## Ca2MnInO5 in P21, No. 4
HSE06 results
calculated Eg (direct): 3.17 eV

## CdRhIO6 in P-31c, No. 163
r²SCAN results
Cd 4d electron count per atom (filled states): 9.9
centroid of the occupied Cd 4d PDOS (E_VBM = 0): -7.23 eV
Rh 4d electron count per atom (filled states): 7.2
centroid of the occupied Rh 4d PDOS (E_VBM = 0): -2.21 eV
I 5p electron count per atom (filled states): 1.5
centroid of the occupied I 5p PDOS (E_VBM = 0): -7.49 eV

## Y4ScAl5 in P4/mmm
r²SCAN results
average Bader volume per Y atom: 17.7 Å³
average Bader volume per Sc atom: 12.9 Å³
average Bader volume per Al atom: 28.3 Å³

## W4Mo3 in C2/m, No. 12
r²SCAN results
ΔEf: 0.0 eV/atom

## RbK5Cl6 in C2/m, No. 12
r2SCAN + spin-orbit coupling results
VB spin splitting: 0.00 meV
k-linear spin-splitting coefficient of the valence band: 0.00 eV Å
conduction-band spin splitting: 0.00 meV
coefficient α of the linear-in-k spin splitting in the conduction band: 0.00 eV Å

## RbNa6SbO6 in R-3m
r2SCAN shifted to the HSE06 gap results
long-wavelength limit of the optical refractive index n∞: 1.69
clamped-ion dielectric permittivity ε(∞): 2.87
index of refraction n for 589 nm light: 1.73
double refraction at long wavelengths: 0.001
birefringence value (Δn) at λ = 589 nm: 0.002
Vd: 27

## CaLaY4 in C2/m, No. 12
r²SCAN results
bulk modulus K: 33 GPa

## Sc4PdZn2In in R-3m, No. 166
r²SCAN results
elastic shear modulus: 41.6 GPa
Young's modulus of elasticity: 108 GPa
Poisson's ratio: 0.29
theoretical density: 5.72 g/cm3
K: 87.3 GPa
universal elastic anisotropy (AU): 1.0

## NiCoSe4 in P21/c, No. 14
r²SCAN results
ħω_p: 1.81 eV
square root of the mean-square Fermi velocity: 3.05 ×10⁵ m/s
product of electrical resistivity ρ and carrier mean free path λ: 52.5 ×10⁻¹⁶ Ω m²
smallest intraband plasma frequency: 1.61 eV
plasma frequency along the direction where it is highest: 1.94 eV
resistivity–mean free path product along the best axis: 44.5 ×10⁻¹⁶ Ω m²

## AlBO3 in Pnma, No. 62
r2SCAN shifted to the HSE06 gap results
long-wavelength limit of the optical refractive index n∞: 1.70
clamped-ion dielectric permittivity ε(∞): 2.88
index of refraction n for 589 nm light: 1.71
double refraction at long wavelengths: 0.035
birefringence value (Δn) at λ = 589 nm: 0.036
Vd: 90

## Sc4GePTe2 in P2/m, No. 10
r²SCAN results
P 3p electron count per atom (filled states): 4.1
centroid of the occupied P 3p PDOS (EF = 0): -3.39 eV
Te 5s electron count per atom (filled states): 1.7
centroid of the occupied Te 5s PDOS (EF = 0): -12.23 eV
Te 5p electron count per atom (filled states): 4.7
centroid of the occupied Te 5p PDOS (EF = 0): -3.84 eV

## K3LiBe2H8 in P-3m1, No. 164
r²SCAN results
Be–H nearest-neighbor distance: 1.43 Å
Li–H nearest-neighbor distance: 2.09 Å
K–H nearest-neighbor distance: 2.65 Å

## Ta2PdSe4S2 in C2/m, No. 12
r2SCAN+rVV10 results
density of states at the Fermi level with spin-orbit coupling: 0.15 per eV per atom

## La12GaSi5 in Immm, No. 71
r²SCAN results
smallest silicon–silicon separation d_min: 2.37 Å
La–Si nearest-neighbor distance: 3.07 Å
La–Ga nearest-neighbor distance: 3.40 Å

## Ba4AgIn in P4/mmm
r²SCAN results
ΔEf: -0.3 eV/atom

## Y3Mg2VS8 in R-3m, No. 166
r²SCAN results
elastic shear modulus: 26.7 GPa
Young's modulus of elasticity: 71.0 GPa
Poisson's ratio: 0.33
theoretical density: 3.17 g/cm3
K: 68.6 GPa
universal elastic anisotropy (AU): 0.46